DFT results

[TPSS] tungsten trioxide (P-42_1m), neutral copper at an interstitial site, calculated in a cell of 32 atoms: calculated HOMO-LUMO energy gap ΔEHL = 0.000 eV
[DFT-LDA] Nb3Se2, neutral Se vacancy in a sheet, 45-atom cell: vacuum work function = 4.2 eV
[HSE] NiAs-type aluminum phosphide, iridium atom occupying an aluminum lattice site, 1 out of 24: density of electronic states g(E) within roughly 0.4 eV on either side of the Fermi level = 0.093 states/eV per atom
[GGA-PBEsol] P2Pb2Se6Sn (P3) (remark: doubtful: the gap is so narrow that the bands may be inverted): electron effective mass = 0.38 m0
[r²SCAN] I6Mg2V (P-31m), neutral fluorine at an interstitial site, calculated in a cell of 27 atoms: M_tot per cell = 8 Bohr magnetons, largest local spin magnetic moment μ_spin = 2.545 Bohr magnetons
[DFT-LDA] rorisite (CaClF) (P4/nmm), neutral chlorine vacancy, biaxially strained by +1.2% in the (001) plane, cell of 24 atoms (remark: doubtful: the run may have ended in a false, metastable or unconverged electronic or spin state): M_tot per cell = 0.000 Bohr magnetons, largest local spin magnetic moment μ_spin = 0.000 Bohr magnetons
[r²SCAN] LaSeCl (Pnma), (100) surface, 11.3 Å film: EA = 4.3 eV
[SG4] TaNi2Al5 (I4/mmm), (100) surface, 5.9 Å film: vacuum work function = 4.4 eV